Computed values

1. antipolar Pbca HfO2 (010) slab in vacuum (6 cation layers), indexed with a = 10.0 Å, b = 5.2 Å, c = 5.0 Å, clean slab biaxially strained by +1.5%: r2SCAN+rVV10 (remark: not checked against measurements; the k-mesh can miss a band edge) EA (bulk band edge, mean of both faces) 3.78 eV
2. a free-standing (010) film of 6 cation layers cut from monoclinic (P21/c) ZrO2, with 2 × (O replaced by NH) on each face per 27 Å² cell: one-shot HSE06 on r2SCAN+rVV10 orbitals and geometries (remark: not checked against measurements; sensitive to the arrangement of H; the k-mesh can miss a band edge) EA (bulk band edge, mean of both faces) 1.36 eV
3. a free-standing (101) film of 6 cation layers cut from tetragonal (P42/nmc) Hf0.5Zr0.5O2, indexed on a 3.6 × 3.6 × 5.2 Å cell, Hf and Zr in alternate planes, 1×2 cell, bare: r2SCAN+rVV10 (remark: not checked against measurements; the k-mesh can miss a band edge) E_vac − E_CBM(bulk) at the surface with the higher vacuum level 2.76 eV, EA (bulk band edge, lower-vacuum-level surface) 2.72 eV